compound; functional; E_rel (start = 0) [eV]
Si: the Si(001) surface with 2 F added, structure c254ed; PBEsol; -0.19